Q: What does r²SCAN-L give for BeZn4Te5 (Cm)?
A: The volume is 27.4 Å³/atom.

Q: What does GGA-PBEsol give for W2RuSe4 (P-1)?
A: The volume is 20.8 Å³/atom.